Computed values

## InGaZnO4 in a low-density amorphous state at 5.24 g/cm³, In atom (with a share of the trapped electrons; neighbours O at 2.08, 2.15 and 2.33 Å; nearest metal Zn at 2.64 Å; 1.46 Å from the defect) at an O vacancy holding one H (charge -1; as H on metal; the missing O was bonded to 1 In, 1 Ga and 1 Zn; nearest metals In at 1.5 Å, Ga at 1.7 Å, Zn at 1.9 Å, Zn at 3.4 Å and Zn at 3.4 Å)
LAK ΔSCF on r2SCAN geometries results
remark: not checked against measurements; a learned potential made the glass; metals trap two of the electrons, and in HSE06 such forms are almost never as stable as charge +1; without the cell's charged background, about 0.2 eV higher per unit of positive charge
ΔBE(In 3d) relative to the In mean in the defect-free film: -0.39 eV

## a-In-Ga-O (cation ratio In:Ga = 1:5), In atom (neighbours O at 2.00, 2.02, 2.13, 2.22, 2.55 and 2.57 Å; nearest metal Ga at 3.17 Å), defect-free, melt-quenched sample 2
HSE06 ΔSCF on r2SCAN geometries results
remark: not checked against measurements; a learned potential made the glass
ΔBE(In 3d) relative to the In mean in the defect-free film: 0.07 eV

## amorphous In-Ga oxide (In:Ga = 1:1), In atom (with a share of the trapped electrons; neighbours O at 2.15, 2.19, 2.20, 2.20 and 2.50 Å; nearest metal In at 2.78 Å; 3.6 Å from the defect) at interstitial H (charge -1; as a hydroxyl; nearest metals Ga at 2.5 Å, In at 2.7 Å, Ga at 2.8 Å, In at 3.1 Å and Ga at 3.3 Å)
r2SCAN ΔSCF results
remark: not checked against measurements; a learned potential made the glass; it may ionize in a larger cell; metals trap two of the electrons, and in HSE06 such forms are almost never as stable as charge +1; includes a lasting rearrangement of the glass; without the cell's charged background, about 0.2 eV higher per unit of positive charge
ΔBE(In 3d) relative to the In mean in the defect-free film: -0.60 eV

## amorphous oxide with a metal composition of In:Ga:Zn = 4:2:3, In atom (neighbours O at 2.07, 2.11, 2.12 and 2.13 Å; H at 1.89 Å; nearest metal In at 3.25 Å; 1.89 Å from the defect) at an O vacancy holding one H (charge +1; as H on metal; the missing O was bonded to 3 In and 1 Zn; nearest metals In at 2.1 Å, In at 2.3 Å, Zn at 2.4 Å, In at 2.7 Å and Zn at 3.1 Å)
HSE06 ΔSCF on r2SCAN geometries results
remark: not checked against measurements; a learned potential made the glass; without the cell's charged background, about 0.2 eV higher per unit of positive charge
ΔBE(In 3d) relative to the In mean in the defect-free film: -0.07 eV

## amorphous HfO2 on amorphous In2O3, In atom (bonded to 4 O at 2.02 to 2.06 Å; 3.6 Å from the defect's centre; 2.7 Å into the amorphous In2O3 from the interface) at an O vacancy with added 2 H (charge +4; 0.3 Å into the amorphous In2O3 from the interface) in a stack
HSE06 ΔSCF results
remark: atoms' shifts narrowly missed their lab check; one small model of the interface; includes a wider rearrangement of the stack; atoms move off their sites; the passivant doesn't stay bonded at the defect
indium 3d binding energy minus its average over the interior of the amorphous In2O3 lacking the defect: 0.49 eV

## amorphous oxide with a metal composition of In:Ga:Zn = 10:1:1, In atom (neighbours O at 2.07, 2.22, 2.26, 2.29 and 2.30 Å; H at 1.81 Å; nearest metal In at 3.14 Å; 1.81 Å from the defect) at an O vacancy holding two H (charge 0; as two H on metals; the missing O was bonded to 4 In; nearest metals In at 2.1 Å, In at 2.2 Å, In at 2.3 Å, In at 2.3 Å and In at 3.4 Å)
HSE06 ΔSCF on r2SCAN geometries results
remark: not checked against measurements; a learned potential made the glass
ΔBE(In 3d) relative to the In mean in the defect-free film: 0.12 eV

## amorphous oxide with a metal composition of In:Ga:Zn = 2:1:2, In atom (with a share of the trapped electrons; neighbours O at 2.14, 2.15, 2.20 and 2.34 Å; nearest metal Ga at 2.69 Å; 1.87 Å from the defect) at an O vacancy holding one H (charge -1; as H on metal; the missing O was bonded to 1 In, 1 Ga and 2 Zn; nearest metals Ga at 1.5 Å, In at 1.9 Å, Zn at 2.2 Å, In at 3.0 Å and In at 3.6 Å)
r2SCAN ΔSCF results
remark: not checked against measurements; a learned potential made the glass; metals trap two of the electrons, and in HSE06 such forms are almost never as stable as charge +1; without the cell's charged background, about 0.2 eV higher per unit of positive charge
ΔBE(In 3d) relative to the In mean in the defect-free film: -0.22 eV

## amorphous oxide with a metal composition of In:Ga:Zn = 4:1:1, In atom (neighbours O at 2.03, 2.06, 2.11, 2.18 and 2.28 Å; nearest metal Ga at 3.30 Å; 2.76 Å from the defect) at interstitial H (charge +1; as a hydroxyl; nearest metals In at 2.7 Å, Ga at 2.7 Å, In at 2.7 Å, In at 2.8 Å and In at 2.9 Å)
HSE06 ΔSCF on r2SCAN geometries results
remark: not checked against measurements; a learned potential made the glass; without the cell's charged background, about 0.2 eV higher per unit of positive charge
ΔBE(In 3d) relative to the In mean in the defect-free film: 0.53 eV

## amorphous oxide with a metal composition of In:Ga:Zn = 1:1:2, In atom (with a share of the trapped electrons; neighbours O at 2.12, 2.16, 2.19 and 2.48 Å; nearest metal Zn at 2.58 Å; 1.81 Å from the defect) at an O vacancy (charge 0; the missing O was bonded to 3 In and 1 Zn; nearest metals In at 1.8 Å, Zn at 1.8 Å, In at 2.2 Å, In at 2.9 Å and Zn at 3.7 Å)
LAK ΔSCF on r2SCAN geometries results
remark: not checked against measurements; a learned potential made the glass
ΔBE(In 3d) relative to the In mean in the defect-free film: -0.12 eV

## amorphous In-Ga-Zn oxide (In:Ga:Zn = 2:1:1), In atom (neighbours O at 2.06, 2.09, 2.12 and 2.30 Å; H at 1.85 Å; nearest metal Ga at 3.11 Å; 1.85 Å from the defect) at an O vacancy holding two H (charge 0; as two H on metals; the missing O was bonded to 4 In; nearest metals In at 1.9 Å, In at 2.4 Å, In at 2.6 Å, In at 3.5 Å and In at 3.6 Å)
LAK ΔSCF on r2SCAN geometries results
remark: not checked against measurements; a learned potential made the glass; includes a lasting rearrangement of the glass
ΔBE(In 3d) relative to the In mean in the defect-free film: 0.11 eV

## In2O3 with an amorphous structure, In atom (neighbours O at 2.14, 2.14, 2.15, 2.20, 2.24 and 2.41 Å; nearest metal In at 3.34 Å), defect-free, melt-quenched sample 4
r2SCAN ΔSCF results
remark: not checked against measurements; a learned potential made the glass
ΔBE(In 3d) relative to the In mean in the defect-free film: -0.13 eV

## amorphous oxide with a metal composition of In:Ga:Zn = 2:2:1, In atom (neighbours O at 2.02, 2.09, 2.21, 2.30, 2.32 and 2.34 Å; nearest metal Ga at 3.04 Å; 2.71 Å from the defect) at interstitial H (charge +1; as a hydroxyl; nearest metals In at 2.3 Å, In at 2.6 Å, In at 2.7 Å, In at 2.7 Å and Ga at 3.0 Å)
LAK ΔSCF on r2SCAN geometries results
remark: not checked against measurements; a learned potential made the glass; includes a lasting rearrangement of the glass; without the cell's charged background, about 0.2 eV higher per unit of positive charge
ΔBE(In 3d) relative to the In mean in the defect-free film: 0.08 eV

## amorphous oxide with a metal composition of In:Ga:Zn = 1:2:1, In atom (neighbours O at 2.08, 2.13, 2.15, 2.16 and 2.27 Å; nearest metal In at 3.21 Å), defect-free, melt-quenched sample 1
LAK ΔSCF on r2SCAN geometries results
remark: not checked against measurements; a learned potential made the glass
ΔBE(In 3d) relative to the In mean in the defect-free film: 0.09 eV

## amorphous oxide with a metal composition of In:Ga:Zn = 5:1:3, In atom (neighbours O at 2.04, 2.07, 2.11, 2.17 and 2.56 Å; nearest metal Ga at 3.22 Å; 2.47 Å from the defect) at an O vacancy (charge +2; the missing O was bonded to 3 In; nearest metals In at 2.1 Å, In at 2.4 Å, In at 2.5 Å, Ga at 3.1 Å and Zn at 3.5 Å)
LAK ΔSCF on r2SCAN geometries results
remark: not checked against measurements; a learned potential made the glass; without the cell's charged background, about 0.2 eV higher per unit of positive charge
ΔBE(In 3d) relative to the In mean in the defect-free film: 0.32 eV

## a-In-Zn-O (cation ratio In:Zn = 5:1), In atom (neighbours O at 1.97, 2.00, 2.03 and 2.22 Å; nearest metal In at 3.00 Å; 2.42 Å from the defect) at an O vacancy (charge +2; the missing O was bonded to 1 In and 2 Zn; nearest metals In at 2.4 Å, Zn at 2.4 Å, Zn at 2.7 Å, In at 3.6 Å and In at 3.7 Å)
LAK ΔSCF on r2SCAN geometries results
remark: not checked against measurements; a learned potential made the glass; without the cell's charged background, about 0.2 eV higher per unit of positive charge
ΔBE(In 3d) relative to the In mean in the defect-free film: 0.47 eV

## a-In-Zn-O (cation ratio In:Zn = 1:1), In atom (with a share of the trapped electrons; neighbours O at 2.13, 2.21, 2.29 and 2.36 Å; nearest metal Zn at 2.83 Å; 1.67 Å from the defect) at an O vacancy (charge 0; the missing O was bonded to 2 In and 1 Zn; nearest metals Zn at 1.7 Å, In at 1.7 Å, In at 2.1 Å, In at 3.2 Å and In at 3.4 Å)
LAK ΔSCF on r2SCAN geometries results
remark: not checked against measurements; a learned potential made the glass
ΔBE(In 3d) relative to the In mean in the defect-free film: -0.08 eV

## coherently strained In0.5Al0.5As on In0.5Ga0.5As(001), mean line of the regular In atoms inside the In0.5Al0.5As in a stack
HSE06 ΔSCF results
remark: one small model of the interface; the alloy is an ordered stand-in; includes this model's interface dipole
core-level shift (CLS) of In 3d from its mean binding energy at interior sites of the In0.5Ga0.5As: 0.08 eV

## amorphous oxide with a metal composition of In:Ga:Zn = 1:3:6, In atom (with a share of the trapped electrons; neighbours O at 2.09, 2.13, 2.31 and 2.32 Å; nearest metal Zn at 2.60 Å; 4.65 Å from the defect) at interstitial H (charge -1; as a hydroxyl; nearest metals Zn at 2.4 Å, Zn at 2.5 Å, Zn at 2.6 Å, Ga at 2.6 Å and Zn at 3.0 Å)
r2SCAN ΔSCF results
remark: not checked against measurements; a learned potential made the glass; metals trap two of the electrons, and in HSE06 such forms are almost never as stable as charge +1; includes a lasting rearrangement of the glass; without the cell's charged background, about 0.2 eV higher per unit of positive charge
ΔBE(In 3d) relative to the In mean in the defect-free film: -0.67 eV

## a-In-Zn-O (cation ratio In:Zn = 2:1), In atom (with a share of the trapped electrons; neighbours O at 2.21, 2.22, 2.25 and 2.36 Å; nearest metal Zn at 2.72 Å; 1.84 Å from the defect) at an O vacancy holding one H (charge -1; as H on metal; the missing O was bonded to 3 In and 1 Zn; nearest metals Zn at 1.8 Å, In at 1.8 Å, In at 2.2 Å, Zn at 2.9 Å and In at 3.2 Å)
r2SCAN ΔSCF results
remark: not checked against measurements; a learned potential made the glass; it may ionize in a larger cell; metals trap two of the electrons, and in HSE06 such forms are almost never as stable as charge +1; without the cell's charged background, about 0.2 eV higher per unit of positive charge
ΔBE(In 3d) relative to the In mean in the defect-free film: -0.20 eV

## amorphous In-Ga-Zn oxide (In:Ga:Zn = 1:1:4), In atom (with a share of the trapped electrons; neighbours O at 2.17, 2.19, 2.20 and 2.42 Å; nearest metal Ga at 3.16 Å; 1.92 Å from the defect) at an O vacancy (charge 0; the missing O was bonded to 1 In, 1 Ga and 1 Zn; nearest metals In at 1.9 Å, Zn at 2.0 Å, Ga at 2.0 Å, Zn at 3.2 Å and Zn at 3.3 Å)
HSE06 ΔSCF on r2SCAN geometries results
remark: not checked against measurements; a learned potential made the glass; it may ionize in a larger cell
ΔBE(In 3d) relative to the In mean in the defect-free film: -0.99 eV

## amorphous oxide with a metal composition of In:Ga:Zn = 3:2:1, In atom (neighbours O at 2.02, 2.07, 2.17, 2.22, 2.35 and 2.49 Å; nearest metal In at 3.09 Å; 2.64 Å from the defect) at interstitial H (charge +1; as a hydroxyl; nearest metals Ga at 2.4 Å, In at 2.6 Å, In at 2.9 Å, In at 2.9 Å and In at 3.1 Å)
r2SCAN ΔSCF results
remark: not checked against measurements; a learned potential made the glass; includes a lasting rearrangement of the glass; without the cell's charged background, about 0.2 eV higher per unit of positive charge
ΔBE(In 3d) relative to the In mean in the defect-free film: 0.30 eV

## amorphous In-Ga-Zn oxide (In:Ga:Zn = 1:3:2), In atom (with a share of the trapped electrons; neighbours O at 2.15, 2.22, 2.23 and 2.36 Å; nearest metal Zn at 2.52 Å; 2.73 Å from the defect) at an O vacancy holding one H (charge -1; as H on metal; the missing O was bonded to 1 In, 1 Ga and 2 Zn; nearest metals Ga at 1.5 Å, Zn at 1.9 Å, Zn at 2.6 Å, In at 2.7 Å and Ga at 3.6 Å)
HSE06 ΔSCF on r2SCAN geometries results
remark: not checked against measurements; a learned potential made the glass; it may ionize in a larger cell; metals trap two of the electrons, and in HSE06 such forms are almost never as stable as charge +1; without the cell's charged background, about 0.2 eV higher per unit of positive charge
ΔBE(In 3d) relative to the In mean in the defect-free film: -0.90 eV

## amorphous oxide with a metal composition of In:Ga:Zn = 3:1:1, In atom (with a share of the trapped electrons; neighbours O at 2.15 and 2.18 Å; nearest metal Zn at 2.85 Å; 1.23 Å from the defect) at an O vacancy (charge 0; the missing O was bonded to 1 In and 3 Zn; nearest metals In at 1.2 Å, Zn at 2.0 Å, Zn at 2.4 Å, Zn at 2.8 Å and Zn at 3.3 Å)
LAK ΔSCF on r2SCAN geometries results
remark: not checked against measurements; a learned potential made the glass
ΔBE(In 3d) relative to the In mean in the defect-free film: 0.07 eV

## a-In-Ga-O (cation ratio In:Ga = 3:1), In atom (with a share of the trapped electrons; neighbours O at 2.12, 2.14, 2.16 and 2.27 Å; nearest metal In at 2.86 Å; 4.28 Å from the defect) at interstitial H (charge -1; as a hydroxyl; nearest metals Ga at 2.4 Å, Ga at 2.5 Å, In at 2.7 Å, Ga at 2.8 Å and In at 3.0 Å)
LAK ΔSCF on r2SCAN geometries results
remark: not checked against measurements; a learned potential made the glass; it may ionize in a larger cell; metals trap two of the electrons, and in HSE06 such forms are almost never as stable as charge +1; includes a lasting rearrangement of the glass; without the cell's charged background, about 0.2 eV higher per unit of positive charge
ΔBE(In 3d) relative to the In mean in the defect-free film: -0.22 eV